First-principles data

crystal, symmetry, system, theory, remark, result
the gas-phase reaction HfI4 + SiF(OH)(OSiH3)2 → Hf(OSiF(OSiH3)2)I3 + HI, -, second reactant: a molecular model of a silanol beside a fluoride; surface modeled: silica, transition-state theory with Eckart tunneling on PW6B95-D3(BJ)//ωB97X-D3(BJ), "not checked against measurements; another of the model's groups binds in the highest saddle, which may lie too low", "log10 of the rate constant in cm³ molecule⁻¹ s⁻¹ (100 °C, high-pressure limit) -16.1; log10 of the rate constant in cm³ molecule⁻¹ s⁻¹ (200 °C, high-pressure limit) -16.3; log10 of the rate constant in cm³ molecule⁻¹ s⁻¹ (300 °C, high-pressure limit) -16.3; log10 of the rate constant in cm³ molecule⁻¹ s⁻¹ (400 °C, high-pressure limit) -16.4"
an interstitial O2 molecule in amorphous InGaZnO4 of low density (5.24 g/cm³), -, "at a site beside a void where it rests at charge 0 as a triplet O2 molecule, with O bonded to no metal, and O bonded to no metal", DD-PBE0, "a learned potential made the glass; not checked against measurements, and a related check on crystals missed; one site in one model; includes a lasting rearrangement of the glass", effective correlation energy U 0.33 eV
Mo, Im-3m, S on Mo's site at the top of the slip by 1/2[11-1] on (112), PBEsol on r2SCAN geometries, not checked against measurements, "segregation energy (on the site nearest the fault plane, negative if bound) -1.465 eV"
amorphous In-Ga-Zn-O (In:Ga:Zn = 1:4:1), -, "In atom (neighbours O at 2.06, 2.07, 2.10 and 2.13 Å; nearest metal Ga at 3.27 Å; 4.16 Å from the defect) at an O vacancy (charge +1; the missing O was bonded to 1 In, 1 Ga and 1 Zn; nearest metals In at 2.0 Å, Ga at 2.1 Å, Zn at 2.2 Å, Ga at 3.3 Å and Ga at 3.7 Å)", r2SCAN, not checked against measurements; a learned potential made the glass; this method's Ga and In couplings were 30 to 70% too small in two measured radicals; the isotropic part lacks core polarization; this form is never the stable one in HSE06, isotropic ¹¹⁵In hyperfine coupling 37.3 MHz; principal ¹¹⁵In hyperfine value (smallest in size) 36.9 MHz; principal ¹¹⁵In hyperfine value (middle in size) 37.0 MHz; principal ¹¹⁵In hyperfine value (largest in size) 37.9 MHz
pre-reaction complex of the gas-phase ligand exchange WCl₅ + Zn(C₂H₅)₂ → W(C₂H₅)Cl₄ + Zn(C₂H₅)Cl, -, total electron spin 1/2, ωB97X-D3(BJ), -, entropy at 298 K and 1 bar relative to the separated reactants -170.4 J/(mol K); total Hirshfeld charge on the first reactant's atoms 0.16 e; net spin population on the first reactant's atoms 0.99
oxidation of the Si-Ge bond in the SiGe cluster model SiH₂F-GeH₃ by aqueous peracetic acid, -, "3 extra explicit H2O, [etchant] = 1 M, multistep oxidation pathway", ωB97M-V/SMD//B3LYP-D4, this method missed its lab check, "electronic energy of the reactant complex relative to the separated reactants -29.2 kJ/mol; electronic energy of the first transition state relative to the separated reactants (Si-O forms and H transfer) -14.0 kJ/mol; electronic energy of the intermediate relative to the separated reactants (adduct) -15.8 kJ/mol; electronic energy of the second transition state relative to the separated reactants (Si-O forms, Ge-O forms, Si-Ge breaks and O-O breaks) 21.8 kJ/mol; electronic energy of the product complex relative to the separated reactants -505.4 kJ/mol"
gas-phase reaction YCl2(OSiMe3) → YCl2 + OSiMe3, -, -, PBE0-D3(BJ), not checked against measurements, bond dissociation enthalpy at 298 K 543.7 kJ/mol; reaction entropy at 298 K and 1 bar 160 J/(mol K)
"gallium zinc oxide (amorphous, 1 Ga per 2 Zn)", -, "Zn atom (bonded to 4 O; 3.08 Å from the defect) at an O vacancy holding two H (charge 0; as two H on metals; the missing O was bonded to 1 Ga and 3 Zn; nearest metals Zn at 1.6 Å, Ga at 1.9 Å, Zn at 1.9 Å, Zn at 3.0 Å and Zn at 3.2 Å)", HSE06 on r2SCAN geometries, such values missed their lab check; a learned potential made the glass, quadrupole coupling C_Q of ⁶⁷Zn 37.5 MHz
4H-SiC, P63mc, "vacancy of C, 4H polytype, charge +1, spin 1/2, on the quasi-cubic site of C, about Cs symmetry, nucleus: C with 4 Si at 1.86 to 1.89 Å, 3.74 Å from the atom with the most spin, mean of 2 alike", r2SCAN on HSE06 geometries, -, net spin on the atom (in its Voronoi cell) 0.024 electrons
monoclinic HfO₂(1̄11) hydroxylated to 2.3 bridged and 2.3 terminal OH groups/nm², -, "C atom (in C9H21HfO3; bonded to 3 H and C; one of 6 alike) of the adsorbed product of the step O-H* + Hf(OiPr)4 → O-Hf(OiPr)3* + iPrOH, coverage = 0.76/nm2", PBEsol ΔSCF on r2SCAN+rVV10 geometries, not checked against measurements; the product may have lower forms, core-level C 1s binding-energy shift (relative to C bonded to 3 H and C in gaseous Hf(OiPr)4) -0.31 eV
Al₇N₈Sc, Cm, "Cᵢ, atomically ordered alloy", HSE06, a lower state may be missing; this method missed its lab check, highest stable charge 4 e; lowest stable charge -2 e
[Ni(C₂H₈N₂)₂(H₂O)₂]2+ cation in aqueous media, -, "octahedral, triplet, ligand bound by 4 amine N; ligand, in any protonation state: ethylenediamine", ωB97M-V/SMD//B3LYP-D4 with no outer waters, -, HOMO energy -9.133 eV; LUMO energy (may be a diffuse state) 0.650 eV; continuum solvation energy -791.3 kJ/mol; dipole moment (about the center of mass) 3.81 D
gallium-doped silicon (Fd-3m) with a substitutional dopant concentration of 2.3×10²⁰ cm⁻³ (0.463 at.%), -, "neutral dopants on a regular lattice, r2SCAN cell of the dopant-free crystal, SOC off", TASK on r2SCAN geometries, not checked against measurements, Fermi level below the valence band edge 0.126 eV; Fermi level below the conduction band edge 1.112 eV
phosphorus–palladium neutral-atom pair in isolation, -, "CM-frame energies, classical scattering off the repulsive wall of the lowest electronic state found", scalar-relativistic MP2, not checked against measurements, momentum-transfer cross section (at 100 eV) 3.61 Å²; momentum-transfer cross section (at 300 eV) 2.30 Å²; momentum-transfer cross section (at 1000 eV) 1.19 Å²; momentum-transfer cross section (at 3000 eV) 0.575 Å²
intermediate of the gas-phase ligand exchange Rh(CH2CHCHCH2)Cp + AlCl3 → Rh(CH2CHCHCH2)Cl + AlCpCl2, -, "on the singlet surface, new bonds made with the old ones still present", ωB97X-D3(BJ), -, Rh-C distance (bond that the reaction breaks) 2.33 Å; Rh-C Mayer bond order (bond that the reaction breaks) 0.77; Al-Cl distance (bond that the reaction breaks) 2.20 Å; Al-Cl Mayer bond order (bond that the reaction breaks) 0.74; Rh-Cl distance (bond that the reaction forms) 2.42 Å; Rh-Cl Mayer bond order (bond that the reaction forms) 0.51
α-cristobalite SiO₂(101) with 4.9 Q³ silanols/nm², -, "surface O atom (bonded to Si, and to Mo of the adsorbate; 0.5 Å below the adsorbate-free surface's top heavy atom) beside the adsorbed product of the step O-Mo(NtBu)2(NMe2)* + H2O → O-Mo(NtBu)2(OH)* + HNMe2 (earlier: Mo(NtBu)2(NMe2)2 binds at O-H and loses NMe2 as HNMe2), coverage = 0.61/nm2", HSE06 ΔSCF on r2SCAN+rVV10 geometries, "its lab check passed, but had no case like this; the product may have lower forms", "core-level O 1s binding energy (from the vacuum level of the adsorbate-free surface, calibrated to one measured line) 536.86 eV; core-level O 1s binding-energy shift (relative to the substrate's own line) -1.09 eV"
NH₃ adsorbed on the Rh(211) surface, -, -, rev-vdW-DF2, this method missed its lab check on binding energies, harmonic free energy of adsorption at 10 Pa (200 °C) -0.13 eV; harmonic free energy of adsorption at 10 Pa (300 °C) 0.08 eV; harmonic free energy of adsorption at 10 Pa (400 °C) 0.28 eV
wurtzite CoO(0001) with 5.7 bridging OH per nm² (a model of cobalt's native oxide), -, "reaction OH* + EtOH → OEt* + H2O (EtOH = ethanol), 1.40 nm² cell", optB88-vdW//r2SCAN+rVV10, not checked against measurements; this method nearly closes the oxide's gap, "reaction energy (from the separated reactants to the adsorbed products) -1.36 eV; reaction energy (from the separated reactants to the separated products) 0.07 eV; reaction energy (from the separated reactants to the separated products, with the surface annealed) -0.21 eV; desorption energy of the gaseous product 1.43 eV"
one Au atom on free-standing monolayer h-BN with a four-atom hole (one N and its three neighbours) whose 6 rim atoms are replaced by O, -, -, r2SCAN+rVV10, this method missed its lab check; a site away from the opening is lower, "binding energy (at its deepest site, against the free atom, positive if bound) 0.46 eV; energy relative to bulk Au (at its deepest site) 3.35 eV; energy relative to an adatom on the pristine sheet (at its deepest site) 0.08 eV"
free-standing rutile (P42/mnm) TiO₂(001) slab with 3 cation layers, -, "bare slab, symmetry preserved", one-shot HSE06 on r2SCAN+rVV10 orbitals and geometries, not checked against measurements; keeps its phase only while its symmetry is held; the k-mesh can miss a band edge, ionisation energy (mean of both faces) 6.38 eV
"NbO(OH)₂–ONbO(OH)₂ + H2O (aqueous Nb–O cleavage, Nb₂O₅ cluster model)", -, "+3 explicit H2O, pure H2O, hydrolysis", ωB97M-V/SMD//B3LYP-D4, "this method missed its lab check; includes the metal's uptake of water; the metal may hold too few waters; forms with a further bridge, which can be much lower, were left out", "Gibbs energy of the reactant complex relative to the separated reactants (25 °C) -17.9 kJ/mol; Gibbs energy of the transition state relative to the separated reactants (Nb-O breaks, 25 °C) 35.0 kJ/mol; Gibbs energy of the product complex relative to the separated reactants (25 °C) 25.6 kJ/mol"
wurtzite Al₀.₇₅Sc₀.₂₅N containing 12.5 at.% gadolinium relative to total cations, -, "zero stress, single Al₃₀Sc₁₂Gd₆N₄₈ SQS, monodomain state", HSE06, not checked against measurements, "piezoelectric constant e33 2.47 C/m²; piezoelectric constant e31 -0.72 C/m²; piezoelectric constant e15 -0.29 C/m²; piezoelectric constant e31,f of a clamped film -2.21 C/m²"
CuCl2(001), -, "reaction Cu(N2H4)* + N2H4(g) → Cu(N2H4)2* at a top Cu atom (originally bonded to 4 Cl), 1.67 nm² cell", r2SCAN+rVV10, not checked against measurements; a lower magnetic state may exist; a state may be metastable, reaction energy of the ligand's uptake -1.54 eV
Ir, Fm-3m, "A step (close-packed, with a square microfacet) on the (111) surface, unreconstructed, one layer high, from the vicinal (335) surface with terraces 8.6 Å wide", RPBE on rescaled PBEsol geometries, such dipoles came out smaller than the few measured ones, step dipole moment per period (positive if it lowers the work function) 0.120 D
the second transition state in the aqueous cleavage of the Sn-O bond of Sn(OH)3-OSn(OH)2CH3 (a cluster model of a tin-oxo resist) by HF2⁻, -, "3 further explicit waters, etchant at 1 mol/L, a path on which the metal first binds the new group; at this point: Sn-O breaks", ωB97M-V/SMD//B3LYP-D4, -, Sn-O Wiberg bond order (bond to the leaving group) 0.07; intrinsic atomic orbital charge on the central Sn 1.96 e; intrinsic atomic orbital charge on the leaving O -0.81 e
"gallium zinc oxide (amorphous, 1 Ga per 1 Zn)", -, "O atom (bonded to 2 Ga and 2 Zn; 3.87 Å from the defect) at an O vacancy holding two H (charge +2; as one H on metal and a hydroxyl; the missing O was bonded to 2 Ga and 2 Zn; nearest metals Ga at 1.8 Å, Zn at 2.6 Å, Zn at 2.9 Å, Ga at 3.0 Å and Zn at 3.1 Å)", HSE06 on r2SCAN geometries, such values missed their lab check; a learned potential made the glass, quadrupole coupling C_Q of ¹⁷O -2.27 MHz
potassium–molybdenum neutral-atom pair in isolation, -, "spin-polarized (unrestricted), lowest state found", scalar-relativistic r2SCAN, -, expectation value of S² (0.25 Å apart) 3.80; expectation value of S² (0.3 Å apart) 8.75; expectation value of S² (0.35 Å apart) 3.77; expectation value of S² (0.4 Å apart) 3.76; expectation value of S² (0.45 Å apart) 3.75; expectation value of S² (0.5 Å apart) 0.77
FeH(CO)⁻ formation by electron attachment to gas-phase FeH₂(CO) with loss of a neutral hydrogen atom, -, -, ωB97M-V//ωB97X-D3(BJ), not checked against measurements; a ground state's spin is unsure; spin-contaminated, thermochemical threshold energy at 0 K 1.12 eV
monolayer WS₂ capped with amorphous HfO₂, -, O atom (bonded to 4 Hf at 2.06 to 2.30 Å; 5.9 Å into the amorphous HfO2 from the interface) in a stack, HSE06 ΔSCF on HSE06+D3(BJ) geometries, atoms' shifts narrowly missed their lab check; one small model of the interface, core-level O 1s binding-energy shift (relative to the mean line inside the amorphous HfO2) 0.32 eV
clean Ge(100)-p(2×2) with buckled dimers, -, "reaction PH3 → PH2* + H*, 1.28 nm² surface unit cell, gas-phase pressure of 10 Pa", transition-state theory on r2SCAN+rVV10, "this method missed its lab check on sticking probabilities; a by-product's leaving isn't counted; a lower path may exist; the product can fall back, so it assumes a further step that takes 1 s", "log10 of the net rate per site in s⁻¹, ignoring competing reactions (150 °C) 4.1; log10 of the net rate per site in s⁻¹, ignoring competing reactions (250 °C) 1.7; log10 of the net rate per site in s⁻¹, ignoring competing reactions (350 °C) -0.3; log10 of the net rate per site in s⁻¹, ignoring competing reactions (450 °C) -1.8"
ruthenium monoaluminide, Pm3̄m, "under (123)[111̄] shear, all other stress components relaxed", r2SCAN, "run without spin, though a magnetic state lies lower at the highest stress", true shear stress (at 1.4% shear strain) 1.45 GPa; true shear stress (at 3.5% shear strain) 3.64 GPa; true shear stress (at 7% shear strain) 7.40 GPa; true shear stress (at 10.5% shear strain) 11.2 GPa; true shear stress (at 14% shear strain) 14.7 GPa; true shear stress (at 17.5% shear strain) 17.7 GPa
borophosphosilicate glass (BPSG) with 3 B and 2 P atoms per 14 Si atoms (Si₂₈B₆P₄O₇₅ cell), -, "one N2 molecule, one cell's bottleneck, ring composition 4 Si, 1 B, 2 P, 7 O, center 1.9 Å from the nearest unperturbed host atom, shortest guest–host distance 2.45 Å (N–O)", r2SCAN+rVV10, the glass is a bond-switching model, length of the hop over the barrier 5.3 Å; largest net move of an atom of the glass in the hop over the barrier 0.6 Å; barrier of that single hop from its shallower side (at coarser settings) 0.73 eV; barrier of that single hop from its deeper side (at coarser settings) 1.15 eV